Computed values

α-cristobalite SiO2(101) with 4.9 single silanols per nm², etch step (*O)2SnF2 + HF(g) + H2O(g) → (*O)SnF3···*OH + H2O(g) (HF adding across the Sn-O back bond, with H2O as the proton's relay; once the site has reacted with 1 HF; Sn in place of the reacting Si atom; the site also has a dative bond to *OH), 1.63 nm² cell by HSE06-D3(BJ)//r²SCAN+rVV10 (remark: the saddle covers only a later part of the step) → calculated band gap of the thin slab at the transition state, including surface states 6.73 eV
CH3-terminated Si(111) (one CH3 per top-layer Si), etch step (*Si)3Si(CH3) + H2O(g) → (*Si)2Si(CH3)(OH) + *SiH (H2O breaking the Si-Si back bond), simulation cell of 1.15 nm² by HSE06-D3(BJ)//r²SCAN+rVV10 (remark: its k-points omit Γ, so the gap may be too wide) → calculated E_gap (thin slab, incl. surface states, before reaction) 1.81 eV, slab HOMO energy vs. vacuum before the reaction step -4.37 eV, position of the slab's lowest empty level prior to reaction, with the vacuum level set to zero -2.56 eV, calculated band gap of the thin slab at the transition state, including surface states 1.68 eV, calculated E_gap (thin slab, incl. surface states, products adsorbed) 1.80 eV
(100)-oriented Si0.5Ge0.5 with a 2×1 surface whose dimer atoms each carry one Cl, etch step Cl2(g) → Cl (on the site's neighbour Ge and the site's own Ge) + Cl (on the site's own Ge), with the surface's Ge-Ge parted (the first reaction of Cl2 near the Ge-Si back bond of (*Ge)(*Si)GeCl2; once the site has reacted with 1 Cl2), at a site with one Ge that starts bonded to Cl at 2.18, Cl at 2.27, Si at 2.44 and Ge at 2.52 Å, 1.22 nm² cell by HSE06-D3(BJ)//r²SCAN+rVV10 (remark: includes the strain of a crowded layer; its k-points omit Γ, so the gap may be too wide; one random arrangement of the alloy) → calculated E_gap (thin slab, incl. surface states, before reaction) 1.84 eV, slab HOMO energy vs. vacuum before the reaction step -6.55 eV, position of the slab's lowest empty level prior to reaction, with the vacuum level set to zero -4.70 eV, calculated band gap of the thin slab at the transition state, including surface states 1.55 eV, calculated E_gap (thin slab, incl. surface states, products adsorbed) 1.98 eV
NH2/NH-terminated a-Si3N4 (4.3 NH2 nm⁻², 4.3 NH nm⁻²), etch step (*N)3Si(NH2) + HF(g) + H2O(g) → (*N)3SiF + H2O(g) + NH3(g) (HF replacing NH2, with H2O as the proton's relay), scission of the 1.73 Å bond at the Si with starting Si-N bonds of 1.73, 1.73, 1.79 and 1.79 Å, in-plane cell area 1.16 nm² by HSE06-D3(BJ)//r²SCAN+rVV10 (remark: one patch of a glass that a learned potential made; one site of one small amorphous model; the surface is metastable, as it has a lower form) → calculated E_gap (thin slab, incl. surface states, before reaction) 4.34 eV, slab HOMO energy vs. vacuum before the reaction step -5.17 eV, position of the slab's lowest empty level prior to reaction, with the vacuum level set to zero -0.83 eV